polar o-phase (Pca21) Hf0.5Zr0.5O2 (111) film with 5 layers of metal ions and vacuum on both sides, c as the polar axis, Hf layers alternating with Zr layers, 45 Å² surface cell with 3 H2O added to each side and 1 H⁺ removed from the positive side and placed on the negative side by PBEsol on r²SCAN+rVV10 geometries (remark: not checked against measurements) => surface energy σ (mean of both faces, relative to the crystal and free H2O at 0 K) -0.06 J/m2, relative energy ΔE taking the bulk m-phase (P21/c) and isolated H2O at 0 K as zero 37.0 meV per cation, parent bulk phase energy with the monoclinic (P21/c) bulk set to zero 55.2 meV per cation, ΔE per cell for H2O uptake by the bare film (ΔE < 0 is favorable) -8.015 eV
freestanding nanosheet of polar Pmn2_1-phase HfO2 with (110) faces and 2 cation layers, orientation given in the axes of a 3.4 × 5.1 × 3.8 Å cell, both faces clean by r²SCAN+rVV10 (remark: not checked against measurements) => surface energy σ (mean of both faces) 1.62 J/m2, ΔE vs. bulk monoclinic (P21/c) 1287.5 meV per cation, parent bulk phase energy with the monoclinic (P21/c) bulk set to zero 109.9 meV per cation, vacuum-level difference ΔE_vac between the two sides (absolute value) 0.00 eV